DFT results

When gaseous Ru(CH3CH(CH3)O)(Me-amd)(CO)2 (Me-amd: N,N'-dimethylacetamidinate) is calculated with ωB97X-V, the dipole moment is 3.77 D.

We ran ωB97X-D3(BJ) on gaseous CH3Si(CH3)2SiF2CH3 and found that its dipole moment is 2.66 D.